{"compound": "amorphous InGaZnO₄ generated with a cooling rate of 270 K/ps", "system": "O atom (bonded to 2 In and 2 Zn; 3.45 Å from the defect) at an O vacancy (charge 0; the missing O was bonded to 1 In, 1 Ga and 2 Zn; nearest metals Zn at 1.8 Å, Ga at 1.9 Å, In at 2.0 Å, Zn at 2.5 Å and Zn at 3.7 Å)", "method": "r2SCAN meta-GGA", "remark": "such values missed their lab check; a learned potential made the glass; the sign means little, as η is near 1", "¹⁷O quadrupole coupling C_Q (eQV_zz/h) [MHz]": 3.32, "EFG tensor asymmetry": 0.99}